According to r2SCAN+rVV10, Cs2KZrCl6 [Fm-3m] has a site moments (Zr) of 0.55 μB.
According to r²SCAN, ScTiRh [P4/nmm, no. 129] has a site moments (Sc) of 0.36 μB and a site moments (Rh) of 0.06 μB.